{"formula": "TlCdFCl2", "sg": "P21/m", "xc": "LDA", "volume [Å³/atom]": 23.0}
{"formula": "SrO2", "sg": "Cmcm", "case": "-3% uniaxial strain along [100], other dimensions held", "xc": "r2SCAN", "calculated band gap [eV]": 3.07}
{"formula": "N", "sg": "P42/mnm", "case": "at 3 GPa", "xc": "PBEsol+D3(BJ)", "volume [Å³/atom]": 14.5}
{"formula": "LiSrZrAu", "sg": "F-43m", "xc": "PBEsol", "volume [Å³/atom]": 22.8}
{"formula": "TiRh4", "sg": "I4/mmm", "xc": "MS-B86bl", "volume [Å³/atom]": 14.1}
{"formula": "TlPd5As", "sg": "P4/mmm", "xc": "SCAN", "volume [Å³/atom]": 16.3}
{"formula": "BeCdSn2As4", "sg": "I-4", "xc": "PBEsol", "bulk modulus [GPa]": 60}
{"formula": "HfMoS2Te2", "sg": "P3m1", "xc": "LDA (VWN)", "density of states within about 0.2 eV of the Fermi level [states/eV per atom]": 0.402}